Simulation summary

* ScZrSi in P-62m: DFT-r2SCAN E_f -0.7 eV per atom
* MgMoNa2O4 in P2/m: r²SCAN+U E_f -2.2 eV per atom
* MnMoNbO6 in P42nm: r²SCAN+U E_f -2.4 eV per atom
* LaMnFeP2 in I-4m2: DFT-r2SCAN E_f -1.0 eV per atom
* Pt2Sc2Zn in P4/mbm: DFT-r2SCAN E_f -1.0 eV per atom
* CoSc2Si2 in C2/m: DFT-r2SCAN E_f -0.8 eV per atom
* GePd6Sn2 in P-62m: DFT-r2SCAN E_f -0.5 eV per atom
* Au2Cs2ORb4 in I4/mmm: DFT-r2SCAN E_f -0.5 eV per atom